Q: What does DFT (LDA) give for Ti2C in P4_2/mnm, #136 (at the lattice parameters of Zr2C)?
A: The density of states within about 0.2 eV of the Fermi level is 0.895 states/eV per atom.

Task: estimate the LAK result for AlNi4La in Cmmm, #65.
Answer: density of states within about 0.2 eV of the Fermi level 0.460 states/eV per atom

Task: estimate the DFT-PBEsol result for TiNbCN in P2/m, #10 (at the lattice parameters of VTiCN).
Answer: density of states within about 0.2 eV of the Fermi level 0.291 states/eV per atom

Task: estimate the HISS result for TaTiGeSi3 in C2.
Answer: density of states within about 0.2 eV of the Fermi level 0.181 states/eV per atom

Q: What does DFT-HSE06 give for Nb3Hf2N4 in P-3m1, #164?
A: The density of states within about 0.2 eV of the Fermi level is 0.265 states/eV per atom.

Q: What does DFT (LDA) give for Sr2Ir3Cu in R-3m?
A: The density of states within about 0.2 eV of the Fermi level is 1.014 states/eV per atom.

Task: estimate the DFT (LDA) result for VW2Ta3 in P4/mmm, #123.
Answer: density of states within about 0.2 eV of the Fermi level 0.981 states/eV per atom

Task: estimate the TASK result for ReTaS2Se2 in P3m1, #156.
Answer: density of states within about 0.2 eV of the Fermi level 0.627 states/eV per atom

Q: What does rev-vdW-DF2 give for YZn3 in Pm-3m, #221?
A: The density of states within about 0.2 eV of the Fermi level is 0.816 states/eV per atom and the mean Fermi velocity is 4.969 10⁵ m/s.

Task: estimate the DFT-HSE06 result for Al6Ga2Ni in P-62m, #189.
Answer: density of states within about 0.2 eV of the Fermi level 0.184 states/eV per atom

Q: What does DFT-r2SCAN give for BaAg3Ge in I4mm?
A: The density of states within about 0.2 eV of the Fermi level is 0.385 states/eV per atom.

Task: estimate the vdW-DF-cx result for AuCaLa3 in Pm-3m, #221.
Answer: density of states within about 0.2 eV of the Fermi level 2.420 states/eV per atom